When an In atom (neighbours O at 2.02, 2.06, 2.07 and 2.11 Å; nearest metal Ga at 3.13 Å; 2.48 Å from the defect) at an O vacancy (charge +2; the missing O was bonded to 1 In and 2 Ga; nearest metals In at 2.5 Å, Ga at 2.6 Å, Ga at 2.8 Å, Zn at 3.3 Å and Zn at 3.3 Å) in low-density a-InGaZnO4 (ρ = 4.75 g/cm³) is calculated with LAK ΔSCF on r²SCAN geometries (remark: not checked against measurements; a learned potential made the glass; without the cell's charged background, about 0.2 eV higher per unit of positive charge), the ΔBE(In 3d) relative to the In mean in the defect-free film is 0.82 eV.

When an In atom (with a share of the trapped electrons; neighbours O at 2.09, 2.12 and 2.24 Å; nearest metal In at 2.98 Å; 1.62 Å from the defect) at an O vacancy (charge 0; the missing O was bonded to 2 In, 1 Ga and 1 Zn; nearest metals In at 1.6 Å, In at 2.0 Å, Zn at 2.5 Å, Ga at 2.8 Å and Zn at 3.6 Å) in a-InGaZnO (In:Ga:Zn = 5:1:3) is calculated with LAK ΔSCF on r²SCAN geometries (remark: not checked against measurements; a learned potential made the glass), the ΔBE(In 3d) relative to the In mean in the defect-free film is -0.61 eV.

We ran r²SCAN ΔSCF on an In atom (neighbours O at 2.11, 2.13, 2.13, 2.20 and 2.27 Å; nearest metal In at 3.19 Å; 2.39 Å from the defect) at an O vacancy (charge +2; the missing O was bonded to 4 In; nearest metals In at 2.2 Å, In at 2.4 Å, In at 2.4 Å, In at 2.7 Å and In at 4.0 Å) in am-In2O3 (remark: not checked against measurements; a learned potential made the glass; without the cell's charged background, about 0.2 eV higher per unit of positive charge) and found that its ΔBE(In 3d) relative to the In mean in the defect-free film is 0.23 eV.

We ran LAK ΔSCF on r²SCAN geometries on an In atom (neighbours O at 2.08, 2.12, 2.18, 2.30, 2.31 and 2.36 Å; nearest metal Ga at 3.01 Å; 2.6 Å from the defect) at interstitial H (charge +1; as a hydroxyl; nearest metals In at 2.6 Å, In at 2.8 Å, Ga at 2.8 Å, In at 2.9 Å and Ga at 3.1 Å) in a-InGaZnO (In:Ga:Zn = 2:1:1) (remark: not checked against measurements; a learned potential made the glass; without the cell's charged background, about 0.2 eV higher per unit of positive charge) and found that its ΔBE(In 3d) relative to the In mean in the defect-free film is 0.67 eV.

When an In atom (with a share of the trapped electrons; neighbours O at 2.14, 2.16, 2.20 and 2.42 Å; nearest metal In at 2.80 Å; 2.84 Å from the defect) at interstitial H (charge -1; as a hydroxyl; nearest metals In at 2.5 Å, In at 2.8 Å, In at 2.8 Å, In at 3.1 Å and In at 3.4 Å) in amorphous In-Zn-O with In:Zn = 2:1 is calculated with HSE06 ΔSCF on r²SCAN geometries (remark: not checked against measurements; a learned potential made the glass; metals trap two of the electrons, and in HSE06 such forms are almost never as stable as charge +1; includes a lasting rearrangement of the glass; without the cell's charged background, about 0.2 eV higher per unit of positive charge), the ΔBE(In 3d) relative to the In mean in the defect-free film is -0.43 eV.

When an In atom (with a share of the trapped electrons; neighbours O at 2.08, 2.15, 2.24 and 2.64 Å; nearest metal Ga at 2.57 Å; 3.81 Å from the defect) at interstitial H (charge -1; as a hydroxyl; nearest metals Zn at 2.4 Å, Zn at 2.5 Å, Zn at 2.8 Å, In at 2.9 Å and Ga at 2.9 Å) in a-InGaZnO (In:Ga:Zn = 1:3:2) is calculated with r²SCAN ΔSCF (remark: not checked against measurements; a learned potential made the glass; metals trap two of the electrons, and in HSE06 such forms are almost never as stable as charge +1; without the cell's charged background, about 0.2 eV higher per unit of positive charge), the ΔBE(In 3d) relative to the In mean in the defect-free film is -0.24 eV.